First-principles data

According to DD-RSH-CAM, a nitrogen-for-oxygen substitution in ZrSiO4 (zirconium silicate) (I41/amd) has a nearest-neighbour N–O distance, charge state +5 of 1.16 Å, an off-center distance of the N dopant, charge state +5 of 1.72 Å, a nearest-neighbour N–O distance, charge state +4 of 1.13 Å, an off-center distance of the N dopant, charge state +4 of 1.31 Å, a nearest-neighbour N–Si distance, charge state 0 of 1.72 Å and an off-center distance of the N dopant, charge state 0 of 0.01 Å.